DFT results

Task: estimate the optB88-vdW result for Zn2Rb2AsP (#187) (superlattice, 1/1 stacking).
Answer: mean atomic volume 27.9 Å^3/atom

In the lab, In0.5Ga0.5P (alloy) shows a band gap of 1.99 eV (13 K, direct).
Task: estimate the DFT-HSE06 result for GaInP2 (#65) (superlattice, 3/3 stacking).
Answer: theoretical electronic band gap 1.88 eV